Simulation summary

cubic CaTiO3 (Pm-3m), at 3 GPa; GGA-PBE (remark: without LO-TO splitting); highest Γ-point phonon frequency 572 1/cm
Pb₃S₂Se (P3̄m1); GGA-PBEsol; ΔH_f -0.55 eV atom⁻¹